Simulation summary

formula  system  method  remark  result
gaseous CCl2I2  name: dichlorodiiodomethane  ωB97X-D3(BJ)  -  zero-point energy 0.223 eV; lowest harmonic vibrational frequency 114 1/cm; highest normal-mode frequency (harmonic) 806 1/cm
gaseous OF⁺  triplet, cation of: oxygen monofluoride  ωB97X-D3(BJ)  -  zero-point energy 0.092 eV; harmonic wavenumber (ω_e) 1480 1/cm
gaseous GaCl(PH3)⁻  doublet, anion of: chloro(phosphine)gallium  ωB97X-D3(BJ)  -  zero-point energy 0.722 eV; lowest harmonic vibrational frequency 94 1/cm; highest normal-mode frequency (harmonic) 2462 1/cm
gaseous CF3I⁺  doublet, cation of: trifluoroiodomethane  ωB97X-D3(BJ)  -  zero-point energy 0.381 eV; lowest harmonic vibrational frequency 169 1/cm; highest normal-mode frequency (harmonic) 1377 1/cm
gaseous P(SH)3  name: tris(sulfanyl)phosphine  ωB97X-D3(BJ)  -  zero-point energy 0.841 eV; lowest harmonic vibrational frequency 135 1/cm; highest normal-mode frequency (harmonic) 2736 1/cm
gaseous NiPr⁺  doublet, rearranged, cation of: isopropylnitrene  ωB97X-D3(BJ)  -  zero-point energy 2.582 eV
gaseous Ni(C2Me2)(CO)2  name: (2-butyne)dicarbonylnickel  ωB97X-D3(BJ)  -  zero-point energy 2.808 eV
gaseous CBrI2⁻  singlet, anion of: bromodiiodomethyl radical  ωB97X-D3(BJ)  -  zero-point energy 0.114 eV
gaseous FeOBr2  name: dibromooxoiron  ωB97X-D3(BJ)  -  zero-point energy 0.120 eV
gaseous IrH(CO)4⁻  doublet, anion of: tetracarbonylhydridoiridium  ωB97X-D3(BJ)  -  zero-point energy 1.039 eV
gaseous Mn(EtCp)2⁺  triplet, cation of: bis(ethylcyclopentadienyl)manganese  ωB97X-D3(BJ)  -  zero-point energy 7.761 eV
gaseous PbOCl  name: chlorooxolead  ωB97X-D3(BJ)  -  zero-point energy 0.061 eV
gaseous MoMe⁺  quintet, cation of: methylmolybdenum  ωB97X-D3(BJ)  -  zero-point energy 0.924 eV; lowest harmonic vibrational frequency 523 1/cm; highest normal-mode frequency (harmonic) 3107 1/cm
gaseous IrOI⁺  doublet, cation of: iodooxoiridium  ωB97X-D3(BJ)  a ground state's spin is unsure  zero-point energy 0.086 eV
gaseous SbH2(SiMe3)⁻  doublet, anion of: dihydrido(trimethylsilyl)antimony  ωB97X-D3(BJ)  the ion is at best metastable  zero-point energy 3.261 eV
gaseous GaMe(OMe)  name: methoxo(methyl)gallium  ωB97X-D3(BJ)  -  zero-point energy 2.094 eV
gaseous GeFBr  name: bromofluorogermylene  ωB97X-D3(BJ)  -  zero-point energy 0.073 eV
gaseous TiHCl3  name: trichlorohydridotitanium  ωB97X-D3(BJ)  -  zero-point energy 0.295 eV; lowest harmonic vibrational frequency 112 1/cm; highest normal-mode frequency (harmonic) 1895 1/cm
gaseous Sn(SH)3⁺  singlet, cation of: tris(sulfanyl)tin  ωB97X-D3(BJ)  -  zero-point energy 0.794 eV; lowest harmonic vibrational frequency 94 1/cm; highest normal-mode frequency (harmonic) 2725 1/cm
gaseous Ni(OMe)2⁺  quartet, cation of: dimethoxonickel  ωB97X-D3(BJ)  a ground state's spin is unsure  zero-point energy 2.186 eV
gaseous AuI2  name: gold diiodide  ωB97X-D3(BJ)  -  zero-point energy 0.032 eV
gaseous Ni(PF3)2  name: bis(trifluorophosphine)nickel  ωB97X-D3(BJ)  -  zero-point energy 0.570 eV
gaseous AlCl(OSiMe3)⁺  singlet, rearranged, cation of: chloro(trimethylsiloxo)aluminium  ωB97X-D3(BJ)  -  zero-point energy 3.209 eV
gaseous ScH(vinyl)2⁻  doublet, rearranged, anion of: hydridodivinylscandium  ωB97X-D3(BJ)  -  zero-point energy 2.266 eV
gaseous Mo(O)EtCl  name: chloro(ethyl)oxomolybdenum  ωB97X-D3(BJ)  a ground state's spin is unsure  zero-point energy 1.845 eV
gaseous CH2  name: methylene  ωB97X-D3(BJ)  -  zero-point energy 0.471 eV
gaseous C2HCl3⁺  doublet, cation of: trichloroethylene  ωB97X-D3(BJ)  -  zero-point energy 0.692 eV; lowest harmonic vibrational frequency 153 1/cm; highest normal-mode frequency (harmonic) 3218 1/cm
gaseous InCl3(NH3)  name: amminetrichloroindium  ωB97X-D3(BJ)  -  zero-point energy 1.147 eV; lowest harmonic vibrational frequency 81 1/cm; highest normal-mode frequency (harmonic) 3610 1/cm
gaseous Sn(NEtMe)2⁺  doublet, cation of: bis(ethylmethylamido)tin  ωB97X-D3(BJ)  -  zero-point energy 5.997 eV
gaseous VO(OiPr)3  name: triisopropoxooxovanadium  ωB97X-D3(BJ)  -  zero-point energy 8.212 eV
gaseous Si(NH2)2⁺  doublet, cation of: diamidosilicon  ωB97X-D3(BJ)  -  zero-point energy 1.427 eV; lowest harmonic vibrational frequency 154 1/cm; highest normal-mode frequency (harmonic) 3654 1/cm
gaseous RhH(CO)⁻  doublet, anion of: carbonylhydridorhodium  ωB97X-D3(BJ)  -  zero-point energy 0.351 eV; lowest harmonic vibrational frequency 207 1/cm; highest normal-mode frequency (harmonic) 1993 1/cm